First-principles data

When Na$_2$LiAsSe$_4$ [I$\bar{4}$] is calculated with r2SCAN+rVV10, the average Bader volume of Na is 10.8 Å³, the average Bader volume of Li is 3.9 Å³, the average Bader volume of As is 17.1 Å³ and the average Bader volume of Se is 39.6 Å³.
When Ru$_2$InSi [P4/mmm] is calculated with r²SCAN, the worst-axis ρ$_{0λ}$ is 16.5 ×10⁻¹⁶ Ω m².
We ran r²SCAN on Ag$_2$ScTi$_2$S$_6$ [P$\bar{3}$1m] and found that its magnitude of the S quadrupole coupling constant is 4.79 MHz and its highest ν$_{NQR}$(S) is 2.44 MHz.
When KCoScCl6 [C2] is calculated with r2SCAN+U+rVV10, the EFG V$_{zz}$ (K) is -0.89 ×10²¹ V/m², the η of the EFG at K is 0.02, the magnitude of the K quadrupole coupling constant is 1.30 MHz, the highest ν$_{NQR}$(K) is 0.650 MHz, the EFG V$_{zz}$ (Co) is 8.21 ×10²¹ V/m² and the η of the EFG at Co is 0.16.
We ran r²SCAN on Ba$_3$ScNb$_2$O$_9$ [P$\bar{3}$m1] and found that its optical absorption per unit volume of a small spherical particle in water between 400 and 700 nm is 1.1 μm²/μm³ and its optical absorption per unit volume of a small spherical particle in water between 700 and 1350 nm is 17 μm²/μm³.
We ran r²SCAN on ScMg2Ag6 [C2/c] and found that its nearest-neighbour Ag–Ag distance is 2.81 Å, its NN Mg–Ag separation is 2.82 Å and its NN Sc–Ag separation is 2.89 Å.
We ran r2SCAN+rVV10 shifted to the HSE06 gap on DyAgTe2 [P-421m] (remark: 4f levels left out) and found that its calculated absorption onset energy minus bandgap is 0.50 eV, its direct absorption edge (α = 10 μm⁻¹) is 2.54 eV, its 589 nm absorption coefficient due to k-conserving transitions is 2.8 per μm and its ideal solar cell efficiency η (thickness L = 0.5 μm, direct absorption) is 19.5 %.
We ran r²SCAN on La$_2$RhGa$_{12}$ [P4/nbm] and found that its average Bader volume of La is 22.8 Å³, its average Bader volume of Rh is 20.0 Å³ and its average Bader volume of Ga is 18.8 Å³.
We ran r²SCAN on Cs$_3$LaF$_7$ [Cm] and found that its average Bader volume of Cs is 36.6 Å³, its average Bader volume of La is 18.8 Å³ and its average Bader volume of F is 18.0 Å³.
When RbLa$_3$F$_{10}$ [Fm$\bar{3}$m] is calculated with r²SCAN, the valence-band separation E$_{v1}$ − E$_{v2}$ is 0.00 eV.
When Cs$_3$TlCo$_2$Br$_8$ [P$\bar{3}$m1] is calculated with r2SCAN+U+rVV10, the E$_{form}$ is -1.3 eV atom⁻¹.
We ran r²SCAN on hexagonal ErCo4B [P6/mmm] and found that its n(Er 5d) per atom summed over filled states is 2.3, its Er 5d-band center vs. E$_F$ (occupied states) is -2.91 eV, its n(Co 3d) per atom summed over filled states is 7.8, its Co 3d-band center vs. E$_F$ (occupied states) is -2.50 eV, its n(B 2p) per atom summed over filled states is 2.7 and its B 2p-band center vs. E$_F$ (occupied states) is -4.28 eV.